Relaxed structures from a DFT study of these cases:
- bulk wurtzite AlN; stress-free
- bulk fcc Pt; stress-free
- a shorted capacitor of wurtzite AlN (0001) between Pt(111) electrodes; 8 cation planes thick, fcc Pt strained to fit the film, abrupt single-domain model

They can include metastable forms, forms that only their symmetry keeps from distorting, and reference structures, such as a clean host or a free molecule. Many lattices were held, and may come from another functional. Learned potentials proposed many of the starting structures, and made any amorphous part.

A periodic stack of film and electrode (24 Al, 23 N and 20 Pt atoms), relaxed in r2SCAN+rVV10 with its third lattice vector free:
67
Lattice="0 5.3705 0 -4.651 2.6853 0 -1.2861 -0.4447 32.1944" pbc="T T T"
Al -1.457 2.529 0.028
Al -4.56 7.901 0.027
N -3.008 5.215 1.829
N -1.459 2.526 1.93
N -4.562 7.901 1.929
Al -3.01 3.438 2.449
Al -4.548 6.102 2.448
Al -1.472 6.101 2.454
N -1.469 0.731 4.367
N -3.012 3.43 4.364
N -4.554 6.102 4.364
Al -4.562 2.525 4.913
Al -1.462 2.527 4.912
Al -3.013 5.211 4.935
N -4.564 2.523 6.833
N -1.463 2.523 6.829
N -3.014 5.208 6.844
Al -1.462 0.735 7.392
Al -3.013 3.415 7.392
Al -4.567 6.103 7.392
N -1.463 0.733 9.307
N -3.012 3.413 9.308
N -4.567 6.1 9.307
Al -4.565 2.521 9.861
Al -1.463 2.521 9.871
Al -3.014 5.206 9.858
N -4.565 2.52 11.771
N -1.464 2.519 11.797
N -3.014 5.205 11.77
Al -1.464 0.716 12.337
Al -3.026 3.421 12.335
Al -4.554 6.106 12.336
N -1.464 0.723 14.255
N -3.02 3.419 14.253
N -4.559 6.103 14.253
Al -1.464 2.521 14.648
Al -4.563 2.519 14.882
Al -3.015 5.205 14.882
N -4.559 2.517 16.718
N -3.013 5.206 16.718
Al -1.46 0.431 17.585
Al -3.27 3.566 17.596
Al -4.298 6.253 17.61
Pt -1.46 2.513 18.752
Pt -1.438 5.159 19.932
Pt -3.794 3.868 19.955
Pt -3.744 6.551 19.967
Pt -2.978 2.51 22.306
Pt -5.324 3.854 22.253
Pt -2.972 5.188 22.296
Pt -5.316 6.515 22.298
Pt -1.907 0.727 24.667
Pt -1.917 3.414 24.738
Pt -4.249 4.747 24.652
Pt -4.238 2.063 24.761
Pt -3.087 5.47 27.003
Pt -5.467 4.109 27.054
Pt -3.087 2.812 27.193
Pt -5.392 6.808 27.195
Pt -4.273 4.779 29.294
Pt -2.062 0.698 29.605
Pt -4.304 2.21 29.637
Pt -1.859 3.365 29.631
N -4.293 2.92 31.69
N -5.897 5.698 31.691
N -2.69 5.697 31.667
Al -4.294 4.772 32.047

A periodic stack of film and electrode (24 Al, 23 N and 20 Pt atoms), relaxed in r2SCAN+rVV10 with its third lattice vector free:
67
Lattice="0 5.3705 0 -4.651 2.6853 0 0.3056 -0.2761 32.2223" pbc="T T T"
Al -3.004 5.119 0.046
Al -4.582 7.848 0.044
N -1.451 2.465 1.81
N -3.049 5.148 1.919
N -4.58 7.796 1.918
Al -3.012 3.336 2.452
Al -4.592 6.022 2.504
Al -1.477 6.05 2.454
N -3.018 3.343 4.352
N -4.583 6.029 4.385
N -1.475 6.042 4.353
Al -1.479 2.451 4.972
Al -3.022 5.136 4.952
Al -4.576 7.828 4.951
N -3.024 5.139 6.848
N -4.577 7.829 6.847
N -1.479 2.454 6.859
Al -3.029 3.351 7.45
Al -4.576 6.037 7.444
Al -1.477 6.034 7.45
N -3.03 3.352 9.342
N 0.072 3.353 9.338
N -1.478 6.036 9.341
Al -1.478 2.457 9.937
Al -3.029 5.142 9.935
Al 0.072 5.142 9.939
N -1.479 2.456 11.831
N -3.029 5.141 11.824
N 0.071 5.141 11.832
Al 0.074 3.349 12.424
Al -3.029 3.355 12.426
Al -1.483 6.034 12.426
N 0.077 3.346 14.314
N -3.03 3.357 14.318
N -1.485 6.031 14.318
Al -1.478 2.455 14.901
Al -3.032 5.142 14.934
Al 0.071 5.137 14.902
N -1.482 2.452 16.781
N 0.074 5.133 16.782
N -3.034 5.141 16.856
Al -3.029 3.325 17.425
Al -1.453 6.039 17.432
Al 0.038 3.358 17.46
Pt -0.831 1.332 19.772
Pt -3.149 2.7 19.839
Pt -0.834 4.032 19.777
Pt -3.166 5.377 19.837
Pt -2.29 1.257 22.232
Pt 0.026 2.604 22.204
Pt -2.335 3.936 22.335
Pt -0.006 5.272 22.331
Pt -1.032 2.108 24.561
Pt -3.378 6.126 24.635
Pt -3.359 3.444 24.812
Pt -1.04 4.796 24.813
Pt -2.192 1.469 26.917
Pt 0.178 2.837 27.013
Pt 0.171 0.156 27.308
Pt -2.149 4.178 27.314
Pt -1.224 2.144 29.156
Pt -3.463 3.241 29.759
Pt -1.385 5.027 29.756
Pt -4.035 5.888 30.559
N -2.754 3.083 31.783
N -1.176 5.721 31.778
Al -1.173 2.174 32.063
